According to HSE06, Zn2TiSnO6 in R3 (fixed Zn2TiGeO6 cell) has an avg. NN distance rNN of 1.907 angstrom and a mean distance between the tin site and the 6 closest atoms of 2.013 angstrom.

According to r²SCAN+rVV10, SnCd4Se4Te in R3m (fixed SnGe4Se4Te cell) has an avg. NN distance rNN of 2.878 angstrom and a mean distance between the cadmium site and the 6 closest atoms of 2.885 angstrom.

According to r²SCAN, SrMgCu2Zn2 in P-3m1 (fixed SrMgAu2Zn2 cell) has an avg. NN distance rNN of 2.742 angstrom and a mean distance between the copper site and the 7 closest atoms of 2.703 angstrom.

According to r²SCAN, Bi2GeO5 in Cmc21 (+3% (001) biaxial strain, out-of-plane dimension fixed) has an avg. NN distance rNN of 1.954 angstrom, a shortest O–neighbor distance in the first coordination shell of 1.745 angstrom and a longest O–X distance (X = first-shell neighbor) of 2.865 angstrom.

At the r²SCAN level, GaAl2N2P in Cm (+2.4% biaxial strain in the (100) plane, other dimensions held) shows an avg. NN distance rNN of 2.003 angstrom, a shortest Ga–neighbor distance in the first coordination shell of 2.019 angstrom and a longest Ga–X distance (X = first-shell neighbor) of 2.068 angstrom.

At the r²SCAN level, In3SbP3As in Amm2 (fixed In3GaP3As cell) shows an avg. NN distance rNN of 2.540 angstrom and a mean distance between the antimony site and the 4 closest atoms of 2.658 angstrom.

At the r²SCAN level, WCdInF6 in P312 (remark: doubtful: the cells may be in different spin or electronic states, so their differences needn't come from the stated change) shows an avg. NN distance rNN of 2.132 angstrom.

At the r²SCAN level, TaIrCoAl in R3m (-3% (110) biaxial strain, out-of-plane dimension fixed) shows an avg. NN distance rNN of 2.566 angstrom, a shortest Ir–neighbor distance in the first coordination shell of 2.570 angstrom and a longest Ir–X distance (X = first-shell neighbor) of 2.624 angstrom.

According to r²SCAN, In3Ga5As8 in R3m (fixed In3Ga5P8 cell) has an avg. NN distance rNN of 2.398 angstrom and a mean distance between the arsenic site and the 4 closest atoms of 2.439 angstrom.

At the HSE06 level, Tl2HgSiSe4 in I-42m (+3% (100) biaxial strain, out-of-plane dimension fixed) shows an avg. NN distance rNN of 2.641 angstrom, a shortest Hg–neighbor distance in the first coordination shell of 2.742 angstrom and a longest Hg–X distance (X = first-shell neighbor) of 2.742 angstrom.

At the HSE06 level, open-framework elemental silicon (Si24) in Cmcm (+1% (010) biaxial strain, out-of-plane dimension fixed) shows an avg. NN distance rNN of 2.350 angstrom, a shortest Si–neighbor distance in the first coordination shell of 2.342 angstrom and a longest Si–X distance (X = first-shell neighbor) of 2.388 angstrom.

At the r²SCAN level, GaAl2P3 in I-4m2 (+2% (001) biaxial strain, out-of-plane dimension fixed) shows an avg. NN distance rNN of 2.397 angstrom, a shortest Ga–neighbor distance in the first coordination shell of 2.400 angstrom and a longest Ga–X distance (X = first-shell neighbor) of 2.400 angstrom.

According to r²SCAN, Hg3Zn3S5Se in P3m1 (on the lattice of Cd3Zn3S5Se) has an avg. NN distance rNN of 2.389 angstrom and a mean distance between the mercury site and the 4 closest atoms of 2.538 angstrom.

According to r²SCAN+D3(BJ), In2Te5 (diindium pentatelluride) in C2/m (uniaxial strain ∥ [010]: +2.25%, transverse dimensions constant) has an avg. NN distance rNN of 2.823 angstrom, a shortest Te–neighbor distance in the first coordination shell of 2.745 angstrom and a longest Te–X distance (X = first-shell neighbor) of 3.059 angstrom.

At the r²SCAN level, CaZn3SeTe3 in R3m (+1.6% (0001) biaxial strain, out-of-plane dimension fixed) shows an avg. NN distance rNN of 2.640 angstrom, a shortest Zn–neighbor distance in the first coordination shell of 2.478 angstrom and a longest Zn–X distance (X = first-shell neighbor) of 2.715 angstrom.

According to r²SCAN, ScZnAg2 in P4mm (fixed ScAuAg2 cell) has an avg. NN distance rNN of 2.846 angstrom and a mean distance between the zinc site and the 14 closest atoms of 3.062 angstrom.

According to r²SCAN, Ba3ZnO in Pm-3m (fixed Ca3ZnO cell) has an avg. NN distance rNN of 2.601 angstrom and a mean distance between the barium site and the 2 closest atoms of 2.402 angstrom.

At the r²SCAN level, SnGe in Imm2 (strained +3.38% in shear between [010] and [100]) shows an avg. NN distance rNN of 2.567 angstrom, a shortest Ge–neighbor distance in the first coordination shell of 2.489 angstrom and a longest Ge–X distance (X = first-shell neighbor) of 2.688 angstrom.

At the PBEsol level, CsRbLi2Te2 in P4mm (fixed CsKLi2Te2 cell) shows an avg. NN distance rNN of 3.117 angstrom and a mean distance between the rubidium site and the 14 closest atoms of 3.894 angstrom.

At the r²SCAN level, ZnGa2SnN4 in I-42m (fixed ZnGa2GeN4 cell) shows an avg. NN distance rNN of 1.926 angstrom and a mean distance between the tin site and the 4 closest atoms of 2.011 angstrom.

According to r²SCAN, PbTe2 in I4/mcm (strained +6.75% in shear between [110] and [001]) has an avg. NN distance rNN of 2.950 angstrom, a shortest Pb–neighbor distance in the first coordination shell of 3.298 angstrom and a longest Pb–X distance (X = first-shell neighbor) of 3.516 angstrom.

At the r²SCAN level, Mn2CoSn in F-43m (+2% (111) biaxial strain, out-of-plane dimension fixed) shows an avg. NN distance rNN of 2.671 angstrom, a shortest Sn–neighbor distance in the first coordination shell of 2.693 angstrom and a longest Sn–X distance (X = first-shell neighbor) of 2.732 angstrom.

According to PBEsol, CsGaGeBrCl5 in P1 (on the lattice of RbGaGeBrCl5) has an avg. NN distance rNN of 2.496 angstrom and a mean distance between the cesium site and the 7 closest atoms of 3.422 angstrom.

At the HSE06 level, Tl2MoO2S2 in C2/c (fixed K2MoO2S2 cell) shows an avg. NN distance rNN of 2.184 angstrom and a mean distance between the thallium site and the 3 closest atoms of 2.879 angstrom.

At the PBEsol level, Ba3SSe2 in P-3m1 (fixed Pb3SSe2 cell) shows an avg. NN distance rNN of 3.005 angstrom and a mean distance between the barium site and the 6 closest atoms of 3.018 angstrom.

At the r²SCAN level, CrB-type tantalum monoboride (strained +4.5% in shear between [100] and [010]) shows an avg. NN distance rNN of 2.133 angstrom, a shortest B–neighbor distance in the first coordination shell of 1.892 angstrom and a longest B–X distance (X = first-shell neighbor) of 1.892 angstrom.

According to r²SCAN, Zr6IrPd in I4/mmm (fixed Ti6IrPd cell) has an avg. NN distance rNN of 2.720 angstrom and a mean distance between the zirconium site and the 14 closest atoms of 2.947 angstrom.

According to r²SCAN, NaBaSeF in P4/nmm (fixed NaBaTeF cell) has an avg. NN distance rNN of 2.861 angstrom and a mean distance between the selenium site and the 4 closest atoms of 2.991 angstrom.

At the r²SCAN+D3(BJ) level, WMo3Se8 in P-6m2 (+1.5% uniaxial strain along [11-20], other dimensions held) shows an avg. NN distance rNN of 2.524 angstrom, a shortest Mo–neighbor distance in the first coordination shell of 2.523 angstrom and a longest Mo–X distance (X = first-shell neighbor) of 2.534 angstrom.

According to r²SCAN, Mg4VSbAs6 in Cm (fixed Mg4VPAs6 cell) has an avg. NN distance rNN of 2.445 angstrom and a mean distance between the antimony site and the 4 closest atoms of 2.548 angstrom.

According to r²SCAN, VW in Fd-3m (+1.5% (111) biaxial strain, out-of-plane dimension fixed) has an avg. NN distance rNN of 2.662 angstrom, a shortest W–neighbor distance in the first coordination shell of 2.665 angstrom and a longest W–X distance (X = first-shell neighbor) of 2.701 angstrom.

According to r²SCAN, TaGe in Cmcm (on the lattice of HfGe) has an avg. NN distance rNN of 2.704 angstrom and a mean distance between the tantalum site and the 7 closest atoms of 2.780 angstrom.